Computed values

gaseous ZrCl3(hmds) (name: (bis(trimethylsilyl)amido)trichlorozirconium) was studied in binary-encounter-Bethe (BEB) theory on G0W0 levels//ωB97X-D3(BJ) (remark: not checked against measurements), where its k_ion (Maxwellian electrons, kBT = 2 eV) equals 8e-16 m³/s, its k_ion (Maxwellian electrons, kBT = 3 eV) equals 7.6e-15 m³/s, its k_ion (Maxwellian electrons, kBT = 5 eV) equals 5.5e-14 m³/s and its k_ion (Maxwellian electrons, kBT = 10 eV) equals 3e-13 m³/s.
gaseous V(NMe2) (name: (dimethylamido)vanadium) was studied in binary-encounter-Bethe (BEB) theory on G0W0 levels//ωB97X-D3(BJ) (remark: not checked against measurements), where its k_ion (Maxwellian electrons, kBT = 2 eV) equals 1.6e-15 m³/s, its k_ion (Maxwellian electrons, kBT = 3 eV) equals 7.4e-15 m³/s, its k_ion (Maxwellian electrons, kBT = 5 eV) equals 3.2e-14 m³/s and its k_ion (Maxwellian electrons, kBT = 10 eV) equals 1.2e-13 m³/s.
gaseous GaMe3(SMe2) (name: (dimethyl sulfide)trimethylgallium) was studied in binary-encounter-Bethe (BEB) theory on G0W0 levels//ωB97X-D3(BJ) (remark: not checked against measurements), where its k_ion (Maxwellian electrons, kBT = 2 eV) equals 7.1e-16 m³/s, its k_ion (Maxwellian electrons, kBT = 3 eV) equals 5.4e-15 m³/s, its k_ion (Maxwellian electrons, kBT = 5 eV) equals 3.4e-14 m³/s and its k_ion (Maxwellian electrons, kBT = 10 eV) equals 1.7e-13 m³/s.
Within binary-encounter-Bethe (BEB) theory on G0W0 levels//ωB97X-D3(BJ), gaseous WOS (name: oxosulfidotungsten) (remark: not checked against measurements; a ground state's spin is unsure; spin-contaminated) is found to have a k_ion (Maxwellian electrons, kBT = 2 eV) of 5.7e-16 m³/s, a k_ion (Maxwellian electrons, kBT = 3 eV) of 3.8e-15 m³/s, a k_ion (Maxwellian electrons, kBT = 5 eV) of 2.1e-14 m³/s and a k_ion (Maxwellian electrons, kBT = 10 eV) of 9.2e-14 m³/s.
gaseous TaF4(NHMe) (name: tetrafluoro(methylamido)tantalum) was studied in binary-encounter-Bethe (BEB) theory on G0W0 levels//ωB97X-D3(BJ) (remark: not checked against measurements), where its k_ion (Maxwellian electrons, kBT = 2 eV) equals 1e-16 m³/s, its k_ion (Maxwellian electrons, kBT = 3 eV) equals 1.1e-15 m³/s, its k_ion (Maxwellian electrons, kBT = 5 eV) equals 1e-14 m³/s and its k_ion (Maxwellian electrons, kBT = 10 eV) equals 6.8e-14 m³/s.
gaseous SiCl2(NEt2) (name: dichloro(diethylamido)silicon) was studied in binary-encounter-Bethe (BEB) theory on G0W0 levels//ωB97X-D3(BJ) (remark: not checked against measurements), where its k_ion (Maxwellian electrons, kBT = 2 eV) equals 6.3e-16 m³/s, its k_ion (Maxwellian electrons, kBT = 3 eV) equals 4.9e-15 m³/s, its k_ion (Maxwellian electrons, kBT = 5 eV) equals 3.2e-14 m³/s and its k_ion (Maxwellian electrons, kBT = 10 eV) equals 1.7e-13 m³/s.
gaseous TaF(NH2) (name: amidofluorotantalum) was studied in binary-encounter-Bethe (BEB) theory on G0W0 levels//ωB97X-D3(BJ) (remark: not checked against measurements; a ground state's spin is unsure), where its k_ion (Maxwellian electrons, kBT = 2 eV) equals 1.2e-15 m³/s, its k_ion (Maxwellian electrons, kBT = 3 eV) equals 5.8e-15 m³/s, its k_ion (Maxwellian electrons, kBT = 5 eV) equals 2.4e-14 m³/s and its k_ion (Maxwellian electrons, kBT = 10 eV) equals 9e-14 m³/s.
Within binary-encounter-Bethe (BEB) theory on G0W0 levels//ωB97X-D3(BJ), gaseous Mo(NtBu)(OH)2 (name: (tert-butylimido)dihydroxomolybdenum) (remark: not checked against measurements; a ground state's spin is unsure) is found to have a k_ion (Maxwellian electrons, kBT = 2 eV) of 1.2e-15 m³/s, a k_ion (Maxwellian electrons, kBT = 3 eV) of 7e-15 m³/s, a k_ion (Maxwellian electrons, kBT = 5 eV) of 3.7e-14 m³/s and a k_ion (Maxwellian electrons, kBT = 10 eV) of 1.7e-13 m³/s.
Within binary-encounter-Bethe (BEB) theory on G0W0 levels//ωB97X-D3(BJ), gaseous HOBr (name: hypobromous acid) (remark: not checked against measurements) is found to have a k_ion (Maxwellian electrons, kBT = 2 eV) of 1.4e-16 m³/s, a k_ion (Maxwellian electrons, kBT = 3 eV) of 1.2e-15 m³/s, a k_ion (Maxwellian electrons, kBT = 5 eV) of 8e-15 m³/s and a k_ion (Maxwellian electrons, kBT = 10 eV) of 4.2e-14 m³/s.
Within binary-encounter-Bethe (BEB) theory on G0W0 levels//ωB97X-D3(BJ), gaseous Hmmp (name: 1-methoxy-2-methyl-2-propanol) (remark: not checked against measurements) is found to have a k_ion (Maxwellian electrons, kBT = 2 eV) of 2.5e-16 m³/s, a k_ion (Maxwellian electrons, kBT = 3 eV) of 2.5e-15 m³/s, a k_ion (Maxwellian electrons, kBT = 5 eV) of 1.9e-14 m³/s and a k_ion (Maxwellian electrons, kBT = 10 eV) of 1.1e-13 m³/s.
Within binary-encounter-Bethe (BEB) theory on G0W0 levels//ωB97X-D3(BJ), gaseous CH2FCH2F (name: 1,2-difluoroethane) (remark: not checked against measurements) is found to have a k_ion (Maxwellian electrons, kBT = 2 eV) of 3.5e-17 m³/s, a k_ion (Maxwellian electrons, kBT = 3 eV) of 4.8e-16 m³/s, a k_ion (Maxwellian electrons, kBT = 5 eV) of 4.8e-15 m³/s and a k_ion (Maxwellian electrons, kBT = 10 eV) of 3.5e-14 m³/s.
Within binary-encounter-Bethe (BEB) theory on Hartree-Fock orbitals with an ωB97M-V threshold, gaseous S(OtBu)2 (name: bis(tert-butoxo)sulfur) (remark: not checked against measurements) is found to have a k_ion (Maxwellian electrons, kBT = 2 eV) of 6e-16 m³/s, a k_ion (Maxwellian electrons, kBT = 3 eV) of 4.4e-15 m³/s, a k_ion (Maxwellian electrons, kBT = 5 eV) of 2.9e-14 m³/s and a k_ion (Maxwellian electrons, kBT = 10 eV) of 1.7e-13 m³/s.
Within binary-encounter-Bethe (BEB) theory on G0W0 levels//ωB97X-D3(BJ), gaseous CoCp(CO) (name: carbonyl(cyclopentadienyl)cobalt) (remark: not checked against measurements) is found to have a k_ion (Maxwellian electrons, kBT = 2 eV) of 8.1e-16 m³/s, a k_ion (Maxwellian electrons, kBT = 3 eV) of 4.9e-15 m³/s, a k_ion (Maxwellian electrons, kBT = 5 eV) of 2.6e-14 m³/s and a k_ion (Maxwellian electrons, kBT = 10 eV) of 1.3e-13 m³/s.
Within binary-encounter-Bethe (BEB) theory on G0W0 levels//ωB97X-D3(BJ), gaseous W(PF3)2 (name: bis(trifluorophosphine)tungsten) (remark: not checked against measurements) is found to have a k_ion (Maxwellian electrons, kBT = 2 eV) of 1.2e-15 m³/s, a k_ion (Maxwellian electrons, kBT = 3 eV) of 6.3e-15 m³/s, a k_ion (Maxwellian electrons, kBT = 5 eV) of 3e-14 m³/s and a k_ion (Maxwellian electrons, kBT = 10 eV) of 1.3e-13 m³/s.
Within binary-encounter-Bethe (BEB) theory on G0W0 levels//ωB97X-D3(BJ), gaseous MoHF2 (name: difluorohydridomolybdenum) (remark: not checked against measurements) is found to have a k_ion (Maxwellian electrons, kBT = 2 eV) of 1.8e-16 m³/s, a k_ion (Maxwellian electrons, kBT = 3 eV) of 1.5e-15 m³/s, a k_ion (Maxwellian electrons, kBT = 5 eV) of 9.4e-15 m³/s and a k_ion (Maxwellian electrons, kBT = 10 eV) of 5e-14 m³/s.
Within binary-encounter-Bethe (BEB) theory on G0W0 levels//ωB97X-D3(BJ), gaseous TaCl3Br (name: bromotrichlorotantalum) (remark: not checked against measurements) is found to have a k_ion (Maxwellian electrons, kBT = 2 eV) of 5.8e-16 m³/s, a k_ion (Maxwellian electrons, kBT = 3 eV) of 4.4e-15 m³/s, a k_ion (Maxwellian electrons, kBT = 5 eV) of 2.8e-14 m³/s and a k_ion (Maxwellian electrons, kBT = 10 eV) of 1.4e-13 m³/s.
gaseous MoCl5(hmds) (name: (bis(trimethylsilyl)amido)pentachloromolybdenum) was studied in binary-encounter-Bethe (BEB) theory on Hartree-Fock orbitals with an ωB97M-V threshold (remark: not checked against measurements), where its k_ion (Maxwellian electrons, kBT = 2 eV) equals 7.4e-16 m³/s, its k_ion (Maxwellian electrons, kBT = 3 eV) equals 7e-15 m³/s, its k_ion (Maxwellian electrons, kBT = 5 eV) equals 5.1e-14 m³/s and its k_ion (Maxwellian electrons, kBT = 10 eV) equals 2.9e-13 m³/s.
gaseous Rh(C5Me5)(CO) (name: carbonyl(pentamethylcyclopentadienyl)rhodium) was studied in binary-encounter-Bethe (BEB) theory on G0W0 levels//ωB97X-D3(BJ) (remark: not checked against measurements; a ground state's spin is unsure), where its k_ion (Maxwellian electrons, kBT = 2 eV) equals 2.6e-15 m³/s, its k_ion (Maxwellian electrons, kBT = 3 eV) equals 1.3e-14 m³/s, its k_ion (Maxwellian electrons, kBT = 5 eV) equals 6.5e-14 m³/s and its k_ion (Maxwellian electrons, kBT = 10 eV) equals 2.9e-13 m³/s.
Within binary-encounter-Bethe (BEB) theory on G0W0 levels//ωB97X-D3(BJ), gaseous PtO2 (name: platinum dioxide) (remark: not checked against measurements) is found to have a k_ion (Maxwellian electrons, kBT = 2 eV) of 9e-17 m³/s, a k_ion (Maxwellian electrons, kBT = 3 eV) of 9.8e-16 m³/s, a k_ion (Maxwellian electrons, kBT = 5 eV) of 7.9e-15 m³/s and a k_ion (Maxwellian electrons, kBT = 10 eV) of 4.7e-14 m³/s.
gaseous Ru(NH2)3 (name: triamidoruthenium) was studied in binary-encounter-Bethe (BEB) theory on Hartree-Fock orbitals with an ωB97M-V threshold (remark: not checked against measurements), where its k_ion (Maxwellian electrons, kBT = 2 eV) equals 5.8e-16 m³/s and its k_ion (Maxwellian electrons, kBT = 3 eV) equals 3.8e-15 m³/s.
gaseous Co(CO)(NO)(PMe3) (name: carbonyl(nitrosyl)(trimethylphosphine)cobalt) was studied in binary-encounter-Bethe (BEB) theory on G0W0 levels//ωB97X-D3(BJ) (remark: not checked against measurements; spin-contaminated), where its k_ion (Maxwellian electrons, kBT = 2 eV) equals 1e-15 m³/s, its k_ion (Maxwellian electrons, kBT = 3 eV) equals 6e-15 m³/s, its k_ion (Maxwellian electrons, kBT = 5 eV) equals 3.2e-14 m³/s and its k_ion (Maxwellian electrons, kBT = 10 eV) equals 1.6e-13 m³/s.
gaseous FeH(CO) (name: carbonylhydridoiron) was studied in binary-encounter-Bethe (BEB) theory on G0W0 levels//ωB97X-D3(BJ) (remark: not checked against measurements), where its k_ion (Maxwellian electrons, kBT = 2 eV) equals 3.5e-16 m³/s, its k_ion (Maxwellian electrons, kBT = 3 eV) equals 2.3e-15 m³/s, its k_ion (Maxwellian electrons, kBT = 5 eV) equals 1.2e-14 m³/s and its k_ion (Maxwellian electrons, kBT = 10 eV) equals 5.5e-14 m³/s.
gaseous WCpH (name: (cyclopentadienyl)hydridotungsten) was studied in binary-encounter-Bethe (BEB) theory on G0W0 levels//ωB97X-D3(BJ) (remark: not checked against measurements), where its k_ion (Maxwellian electrons, kBT = 2 eV) equals 2.3e-15 m³/s, its k_ion (Maxwellian electrons, kBT = 3 eV) equals 1.1e-14 m³/s, its k_ion (Maxwellian electrons, kBT = 5 eV) equals 4.6e-14 m³/s and its k_ion (Maxwellian electrons, kBT = 10 eV) equals 1.8e-13 m³/s.
Within binary-encounter-Bethe (BEB) theory on G0W0 levels//ωB97X-D3(BJ), gaseous Ir(Me-amd)(CO) (name: carbonyl(N,N'-dimethylacetamidinato)iridium) (remark: not checked against measurements) is found to have a k_ion (Maxwellian electrons, kBT = 2 eV) of 2e-15 m³/s, a k_ion (Maxwellian electrons, kBT = 3 eV) of 1.1e-14 m³/s, a k_ion (Maxwellian electrons, kBT = 5 eV) of 5e-14 m³/s and a k_ion (Maxwellian electrons, kBT = 10 eV) of 2.1e-13 m³/s.